Computed values

According to AM05, a Sn atom occupying a Bi lattice site in alpha-LiBi (site fraction 1/16) has a density of states within about 0.4 eV of the Fermi level of 0.339 states/eV per atom. At the HSE level, a Sc atom occupying a Zr lattice site (site 1 of 2) in orthorhombic Hf₄Zr₃Ti (space group Pmn2₁) (site fraction 1/12) shows a density of states within about 0.4 eV of the Fermi level of 0.633 states/eV per atom. At the GGA-PBEsol level, Ca2LaYGa4Ge4 (space group C2/m) shows a density of states within about 0.4 eV of the Fermi level of 0.355 states/eV per atom. According to r²SCAN, a Cd atom occupying a Si lattice site in tetragonal yttrium disilicide (site fraction 1/20) has a density of states within about 0.4 eV of the Fermi level of 0.389 states/eV per atom.